| Compound | Symmetry | Case | Theory | Remark | Surface formation energy [J/m²] |
|---|---|---|---|---|---|
| Co2NiSi6 | P-3m1 | (10-10) surface, 6.5 Å film | LDA | doubtful: it includes the strain energy of another functional's geometry | 2.33 |
| zabuyelite (Li₂CO₃) | - | (0 0 1)-oriented surface, thickness t = 11.5 Å | PET-OMAD-S (machine-learned potential) | - | 0.20 |
| Cd3ZnSe2Te2 | P3m1 | (11-20) surface, 11.1 Å film | PBE | - | 0.10 |
| NiFe(0 0 1) | No. 51 | thickness t = 4.3 Å | r²SCAN | - | 2.08 |
| CaGaGeH(112̄0) | No. 156 | thickness t = 8.3 Å | revPBE | doubtful: it includes the strain energy of another functional's geometry | 0.59 |
| MgCdZn2O4 | Amm2 | (010) surface, 4.0 Å film | PBE+D4 | doubtful: it includes the strain energy of another functional's geometry | 2.60 |
| Ni₃Si(1 1 1) | No. 221 | thickness t = 4.0 Å | PBE | doubtful: it includes the strain energy of another functional's geometry | 1.79 |
| orthorhombic Cu₂GeSe₃(1 0 0) | - | thickness t = 8.0 Å | PBEsol | - | 0.36 |